| formula | case | method | remark | O 1s BE (vs. E$_{vac}$ of the adsorbate-free surface, one-point calibration to experiment) [eV] | O 1s chemical shift referenced to the substrate's own O 1s line [eV] |
|---|---|---|---|---|---|
| (101) surface of α-cristobalite SiO$_2$ bearing 2.4 trimethylsiloxy and 2.4 OH groups per square nanometer | surface O atom (bonded to H and Si, and to Nb of the adsorbate; 3.3 Å below the adsorbate-free surface's top heavy atom) beside intact adsorbed NbCl5, areal coverage of 0.61 per square nanometer | HSE06 ΔSCF on r2SCAN+rVV10 geometries | its lab check passed, but had no case like this; one of several forms of this termination | 538.65 | 1.42 |